Ba-Pd-In compound BaPdIn6 in P4/mmm | r2SCAN | temperature coefficient of resistivity at 300 K: 0.34 % per K | resistivity ρ at T = 77 K: 3.6 μΩ·cm | lowest 8 nm nanowire resistivity among the three axes at 300 K: 28 μΩ·cm | electronic mean free path λ at T = 300 K weighted by contribution to the current: 11 nm | Drude scattering time τ at 300 K: 11 fs | Wiedemann–Franz electronic thermal conductivity at 300 K: 44 W m⁻¹ K⁻¹
Rb3Se2S in P-62m | r2SCAN+rVV10 | vibrational Helmholtz free energy at 50 K: 17 meV per atom | vibrational Helmholtz free energy at 100 K: 9 meV per atom | vibrational Helmholtz free energy at 200 K: -23 meV per atom | vibrational Helmholtz free energy at 298 K: -67 meV per atom | vibrational Helmholtz free energy at 600 K: -245 meV per atom | vibrational Helmholtz free energy at 1000 K: -540 meV per atom
copper magnesium gallium sulfide CuMg2GaS4 in I-42m, electron transport | HSE06+SOC | maximum PF/τ at 600 K with a Seebeck coefficient of at least 100 μV/K in magnitude: 5.4 ×10¹⁰ W/(m K² s) | maximum PF/τ at 900 K with a Seebeck coefficient of at least 100 μV/K in magnitude: 11 ×10¹⁰ W/(m K² s)
Cd2TeSe in P3m1 | r2SCAN and r2SCAN+rVV10 | static dielectric constant κ: 10.2
Y3SbO7 in Cmcm | r2SCAN | frequency ω of the strongest infrared-active mode: 281 cm^-1 | intensity of the strongest IR band: 1587 km/mol | total IR intensity: 9149 km/mol | largest ω_LO among the polar modes: 772 cm^-1
rubidium vanadium selenide RbVSe2 in Fddd | r2SCAN+rVV10 and HSE06 | high-frequency dielectric constant: 5.42 | ionic contribution to the dielectric constant: 2.67 | index of refraction (n): 2.33 | optical birefringence: 0.864 | sub-gap reflectivity R: 0.159 | electronic polarizability volume: 17.2 Å³ per formula unit
Zr-Fe-In compound Zr4Fe2In5 in P2/m, In 3d photoelectron line, reference: indium, in space group 139 | r2SCAN | binding energy relative to the Fermi level: 443.56 eV | BE shift: -0.34 eV | core-level shift in the initial-state approximation: -0.33 eV | BE shift due to core-hole screening: -0.01 eV
indium aluminum nitride In3AlN4 in Cm, at 300 kelvin | r2SCAN | lattice thermal conductivity κ_L in the a direction: 53 W m⁻¹ K⁻¹ | b-direction phonon thermal conductivity k_ph: 68 W m⁻¹ K⁻¹ | κ_lat (c axis): 56 W m⁻¹ K⁻¹